Computed values

hydrogenated amorphous silicon nitride (SiN:H) with 20% H (modelled as Si44N62H26), reaction Si-N + H2 → Si-H + H-N of one molecule with one Si-N bond, at one 1.88 Å bond picked for a low transition state, with the attacked Si bonded to 4 N, and the leaving N to 3 Si at angles of 119° and 129° to the bond, in the product by r2SCAN+rVV10 (remark: the glass is a bond-switching model) => QTAIM charge of the attacked Si center 3.02 e, Bader charge on the leaving N atom -2.00 e, AIM charge on the attacking hydrogen atom from the reactant molecule -0.68 e, Bader charge q(H) of the transferred atom 0.44 e
Pt(111) surface, no adsorbates or surface termination groups, reaction Hf(NMe2)4 → Hf(NMe2)3* + NMe2* (dissociative adsorption), 1.07 nm² cell by r2SCAN+rVV10 (remark: crowded by its periodic images; its electronic state is in doubt; the saddle covers only a later part of the step) => net Bader charge of the reacting Hf atom at the saddle point 2.31 e, net Bader charge of the reacting N atom at the saddle point -0.97 e
GaAs in F-43m, ordered alloy with phosphorus at a site fraction x = 1/4 on the arsenic sublattice, neutral Ga4As3P cell of symmetry P-43m, in tension along [111], other stresses relaxed by r2SCAN => true stress at 15% elongation 13.9 GPa, true stress at 17.5% elongation 13.4 GPa
gaseous Ag(dmae)⁻, doublet, rearranged, anion of: (2-dimethylaminoethoxo)silver by ωB97X-D3(BJ) => Ag–O distance 2.173 Å, Ag–N distance 4.328 Å
single Bi adatom on the Cu(100) surface, unreacted with the surface by RPBE (remark: the same calculation in r2SCAN+rVV10 missed its lab check) => energy released on adsorbing a free atom from vacuum (positive if exothermic) 2.67 eV
missing O atom at the (010) 180° domain wall of ferroelectric orthorhombic ZrO2 (space group Pca2₁), with the tetragonal pattern reversed and the polar layers in register, which is locally Pbca, charge +2, defect at (0.25, 0.25, 0.25) of the non-polar parent's cell, 4-fold O site, one defect per 54 Å² of wall, wall moving with oxygen crossing the cation plane by r2SCAN on r2SCAN+rVV10 geometries (remark: not checked against measurements; uncorrected for its images' field, which can attract the wall) => energy barrier for the DW to step through the point defect, easy direction of motion 1.139 eV, activation energy of the single wall step that crosses the defect, taken in the harder direction 1.212 eV, overall energy barrier for the domain wall to pass the defect, easier direction 1.293 eV, overall energy barrier for the domain wall to pass the defect, harder direction 1.293 eV
splitting of adsorbed H2 into 2 adsorbed hydrogen atoms on the iridium (111) surface carrying 7.8 CH species per square nanometer, 1.03 nm² cell by rev-vdW-DF2 (remark: a stray imaginary mode, so a lower structure may lie near; the saddle is mainly another motion than the bond's breaking) => H–H distance at the transition state (breaking bond) 0.78 Å, modulus of the imaginary harmonic frequency of the transition structure on a rigid slab 385 cm⁻¹, Bader charge on the adsorbate in the transition state (net) 0.02 e, ZPE difference between transition state and initial state 0.01 eV
elementary step HCl* + O* → OH* + Cl* on RuAl(100) with Al termination by rev-vdW-DF2 => r(Cl···H) of the scissile bond in the transition structure 1.30 Å, H···O distance in the TS geometry (bond making) 4.09 Å, modulus of the imaginary harmonic frequency of the transition structure on a rigid slab 174 cm⁻¹, Bader charge on the adsorbate in the transition state (net) -1.64 e, ZPE difference between transition state and initial state 0.00 eV
a-Ga2O3, O atom (bonded to 3 Ga; 4.00 Å from the defect) at an O vacancy holding two H (charge +2; as one H on metal and a hydroxyl; the missing O was bonded to 4 Ga; nearest metals Ga at 1.8 Å, Ga at 2.1 Å, Ga at 2.2 Å, Ga at 2.4 Å and Ga at 3.3 Å) by r2SCAN (remark: such values missed their lab check; a learned potential made the glass) => ¹⁷O quadrupole coupling C_Q (eQV_zz/h) 5.89 MHz, asymmetry parameter of the nuclear quadrupole interaction 0.31
adsorbate-free Mo (110) facet, Cl atom (in Cl3Hf; bonded to Hf, and to Mo of the surface; one of 2 alike) of the adsorbed product of the step HfCl4 → HfCl3* + Cl*, coverage 0.89 per nm² by r2SCAN on r2SCAN+rVV10 geometries (remark: the product may have lower forms) => Bader atomic charge q(Cl) in the electronic ground state -0.66 e, q_Bader(Cl) with the core hole (hole charge included) -0.07 e, number of electrons gained by the adsorbate on core-hole formation from Bader analysis, which overestimates the charge transfer 0.64, spread of the Cl 2p3/2 initial-state shifts across like atoms (highest minus lowest) 0.19 eV
hydrogen-covered GaN(0001), reaction GaH(g) + H* → GaH2* (insertion in a surface bond) at a surface Ga atom, H on three top atoms in four, 1.05 nm² cell by HSE06-D3(BJ)//r2SCAN+rVV10 (remark: not checked against measurements) => surface reaction barrier from the adsorbed reactant, E_act 1.79 eV, apparent barrier referenced to separated reactants -0.90 eV, reverse barrier 1.60 eV
bare (100) face of TiN, reaction TiCl4 → TiCl3* + Cl* at a full inhibitor layer of bis(dimethylamino)dimethylsilane (bound by SiMe2(NMe2)2 → SiC4H12N* + C2H6N*; 1.1 per nm²), less one molecule per cell,, 1.78 nm² cell by r2SCAN+rVV10 (remark: not checked against measurements; its electronic state is in doubt) => transition-state energy referenced to the reactants at infinite separation -3.33 eV, E_TS − E_IS, with the adsorbed state as initial state (IS) 1.18 eV, increase in TS energy caused by the inhibitor, relative to the uninhibited surface, each at its best site -0.20 eV, final-state energy with products adsorbed, relative to reactants at infinite separation -3.60 eV
adsorbate-free Si(100) with tilted dimers in a p(2×2) arrangement, band of the scissor of CH2 bonded to C and N (mixed with the antisymmetric deformation of CH3 bonded to C; antisymmetric deformation of CH3 bonded to N; 2 modes per cell) at the reacting site after the step Hf(NEtMe)4 → Hf(NEtMe)3* + NEtMe*, 1.2 nm² cell by r2SCAN+rVV10 (remark: the product may have lower forms) => relative weight of the specified vibration in the band 52 %
zinc-blende GeSi in F-43m, Y on Si's site by DD-RSH-CAM (remark: not converged with the cell's size; a charge may not be stable; this method missed its lab check on levels) => zero-phonon line energy E_ZPL for capture of an electron by the defect with charge 0 0.69 eV, relaxation energy E_rel (electron capture, initial charge 0) 0.30 eV, mean phonon energy ħω for electron capture at q = 0 17 meV, Huang–Rhys factor (lower bound) for electron capture in the 0 charge state 17.6, classical energy barrier to non-radiative electron capture by the defect in charge state 0 0.13 eV, luminescence peak if a centre of charge 0 captures an electron radiatively 0.39 eV
amorphous In-Zn-O with In:Zn = 1:5, O atom (neighbours Zn at 1.99 Å (which has 4 O), Zn at 2.06 Å (5 O), In at 2.10 Å (5 O), In at 2.19 Å (4 O); 3.26 Å from the defect) at an O vacancy (charge +1; the missing O was bonded to 2 In and 2 Zn; nearest metals In at 2.0 Å, Zn at 2.1 Å, In at 2.5 Å, Zn at 2.6 Å and Zn at 3.4 Å) by HSE06 on r2SCAN geometries (remark: a learned potential made the glass; it may ionize in a larger cell; this form is never the stable one in HSE06) => local s spin magnetization inside the PAW sphere 0.010 electrons, atomic p spin population (PAW sphere) 0.051 electrons
adsorbate-free Ru (0001) facet, surface Ru atom (bonded to 9 Ru, and to Cl of the adsorbate; level with the adsorbate-free surface's top heavy atom; one of 3 alike) beside reacted ClF3 (split into Cl (on Ru) and 3 × F (on Ru)), coverage 0.99 per nm² by RPBE ΔSCF on r2SCAN+rVV10 geometries (remark: its lab check passed, but had no case like this; other products may be lower) => E_B(Ru 3d5/2) (E_F = 0, calibrated to one experimental line) 279.75 eV, ruthenium 3d5/2 core-electron binding energy shift (ΔCEBE) from the same level in the substrate -0.24 eV